First-principles data

r2SCAN+D3(BJ)-ATM run on cubic CaF₃Rb, neutral Va_F center, 40-atom supercell finished: net spin magnetization integrated over the cell = 1 μ_B, maximum local spin moment = 0.029 μ_B
r2SCAN meta-GGA run on Pt₂Si(10-10) surface (space group P-62m), film thickness 16.9 Å finished: WF = 5.15 eV [measured: Pt2Si (I4/mmm): work function = 5.6 eV]
PBE+D3 run on Bi₃Sb₃Se₄Te₅ (space group P1), As_Se center (next to 3 Bi), 1 of 8 replaced (remark: doubtful: it includes the strain energy of another functional's geometry) finished: substitution energy = 1.07 eV
PBE+D3 run on Sb₄Se₃Te₃ (space group Pm) (remark: doubtful: it includes the strain energy of another functional's geometry) finished: E_f = -0.18 eV per atom